HfSnO4 in Cmmm, interstitial H / DFT-r2SCAN (remark: may include the filling of a band) / H binding energy (one added atom): -1.48 eV